Simulation summary

* amorphous InGaZnO4, In atom (bonded to 6 O; 3.56 Å from the defect) at interstitial H (charge -1; as H on metal; nearest metals Zn at 1.7 Å, In at 1.9 Å, Zn at 2.4 Å, In at 3.1 Å and Ga at 3.5 Å): r2SCAN (remark: not checked against measurements; a learned potential made the glass; usually not the lowest form at this charge; without the cell's charged background, about 0.2 eV higher per unit of positive charge; with the core hole its sign may differ) In 1s binding energy shift in the initial-state approximation, relative to the In mean in the pristine film -0.19 eV, ΔEB(In 1s, initial state) with respect to the same site in the defect-free cell -0.14 eV